Computed values

With rev-vdW-DF2, we obtain for the band of the antisymmetric deformation of CH3 bonded to N (mixed with the antisymmetric deformation of CH3 bonded to C; scissor of CH2 bonded to C and N; 6 modes per cell) at the reacting site after the step N-H* + Hf(NEtMe)4 → N-Hf(NEtMe)3* + HNEtMe on (0001) surface of β-Si3N4 bearing 6.0 NH2 and 6.0 NH per square nanometer (simulation cell of 1.5 nm²) (remark: such values missed their lab check in r2SCAN+rVV10; the product may have lower forms) a harmonic wavenumber (intensity-weighted mean) of 1433 cm-1.